formula & symmetry & system & method & result \\
\hline
ScCu3Ga2O6 & C2/m, #12 & - & PBEsol & mean atomic volume 11 Å^3/atom \\
Tl3PBr6 & Fm-3m, #225 & external pressure of 1 GPa & PBE & unit-cell parameter a 11.11 angstrom; ρ_calc 5.436 g/cm³; ⟨dNN⟩ 2.875 angstrom; minimum distance from Br to its nearest neighbors 2.554 angstrom; first-shell Br bond distance (max.) 2.554 angstrom; ΔV/V -4.911 % \\